First-principles data

ScAl$_{3}$CO$_{4}$ (space group R3m, rhombohedral) by r²SCAN -> density 3.44 g/cm³, energy above competing phases 193 meV/atom, cohesive energy 6.26 eV/atom
YCu$_{2}$BeSi (space group I4mm, tetragonal) by PBE -> density 5.61 g/cm³, energy above competing phases 53 meV/atom, cohesive energy 4.31 eV/atom, states at Fermi level 0.39 per eV per atom
CaNi$_{4}$CuSi$_{3}$ (space group Cmcm, orthorhombic) by r²SCAN -> density 5.65 g/cm³, energy above competing phases 11 meV/atom, cohesive energy 4.82 eV/atom, states at Fermi level 0.42 per eV per atom
NdSnSb$_{3}$ (space group C2/m, monoclinic) by r²SCAN+rVV10 -> density 7.21 g/cm³, energy above competing phases 38 meV/atom, states at Fermi level 0.30 per eV per atom
MgRhF$_{7}$ (space group Imma, orthorhombic) by r²SCAN -> density 3.33 g/cm³, energy above competing phases 9 meV/atom, cohesive energy 3.78 eV/atom
Sc$_{2}$Th$_{2}$Sn$_{2}$O$_{3}$ (space group I4/mmm, tetragonal) by r²SCAN -> density 7.91 g/cm³, energy above competing phases 79 meV/atom, cohesive energy 6.28 eV/atom, states at Fermi level 0.06 per eV per atom
In$_{3}$AlAs$_{2}$P$_{2}$ (space group Pmc2$_{1}$, orthorhombic) by r²SCAN+rVV10 -> density 4.79 g/cm³, energy above competing phases 26 meV/atom, cohesive energy 3.54 eV/atom
Nb2CS2 (space group R-3m) by r²SCAN+rVV10 -> density 5.44 g/cm³, energy above competing phases 36 meV/atom, cohesive energy 6.53 eV/atom, states at Fermi level 0.31 per eV per atom
SiHCl$_{3}$ (space group Pnma, orthorhombic) by r²SCAN+D4 -> density 1.77 g/cm³, energy above competing phases -6 meV/atom
Zn$_{2}$(BO$_{3}$)Br (space group R-3c, rhombohedral) by r²SCAN -> density 3.38 g/cm³, energy above competing phases 23 meV/atom, cohesive energy 4.57 eV/atom
ZrCo3Si6 (space group Cmcm), no spin by PBE -> density 5.33 g/cm³, cohesive energy 5.42 eV/atom, states at Fermi level 0.38 per eV per atom
MnRhTe (space group F-43m, cubic) by r²SCAN+rVV10 -> density 8.31 g/cm³, energy above competing phases 24 meV/atom, cohesive energy 4.37 eV/atom, states at Fermi level 0.42 per eV per atom